{"formula": "Y2AsSe", "sg": "R-3m", "xc": "r²SCAN", "principal component of the electric field gradient at the selenium site [×10²¹ V/m²]": -1.05, "ηQ(Se)": 0.00}
{"formula": "SbAs3", "sg": "R-3m", "xc": "r²SCAN+rVV10", "principal component of the electric field gradient at the antimony site [×10²¹ V/m²]": -3.99, "ηQ(Sb)": 0.00, "absolute value of the nuclear quadrupole coupling constant of antimony [MHz]": 52.4, "highest Sb NQR frequency [MHz]": 15.7, "principal component of the electric field gradient at the arsenic site [×10²¹ V/m²]": -6.42, "ηQ(As)": 0.80}
{"formula": "Ba3YGa2O8", "sg": "C2/m", "xc": "r²SCAN", "principal component of the electric field gradient at the yttrium site [×10²¹ V/m²]": -6.13, "ηQ(Y)": 0.42, "principal component of the electric field gradient at the gallium site [×10²¹ V/m²]": -1.77, "ηQ(Ga)": 0.13, "absolute value of the nuclear quadrupole coupling constant of gallium [MHz]": 7.31, "highest Ga NQR frequency [MHz]": 3.67}
{"formula": "Au3MnTe4", "sg": "P-43m", "xc": "r²SCAN+rVV10", "principal component of the electric field gradient at the manganese site [×10²¹ V/m²]": 0.00, "principal component of the electric field gradient at the tellurium site [×10²¹ V/m²]": -14.1, "ηQ(Te)": 0.00}